crystal & symmetry & case & functional & net spin moment [μB/atom] \\
\hline
2H-VSe$_{2}$ & - & - & rVV10 & 0.3 \\
(1 1 0)-oriented TiCo$_{2}$Al$_{3}$ surface & P4/mmm & 7.9 Å film & PBEsol & 0.1 \\
Ta3V2S8 & C2/m & - & PBEsol & 0.1 \\
Fe$_{5}$Co$_{3}$Pd$_{2}$ & P4/mmm & - & r²SCAN & 2.2 \\
Mg$_{2}$Sc$_{2}$MnS$_{6}$ & - & (110)-oriented film, about 10 Å thick (on the ordered crystal's own axes), with Se for the outermost S & r²SCAN & 0.5 \\
(0001)-oriented TaCo$_{2}$Ni surface & R$\bar{3}$m & 12.3 Å film & PBEsol & 0.3 \\
(1 1 0)-oriented MnCo$_{3}$Ga$_{4}$ surface & P4/mmm & 9.9 Å film & PBEsol & 0.4 \\
Mn2ZnC & R3m & (11-20) surface, 8.4 Å film & HSE06 & 1.5 \\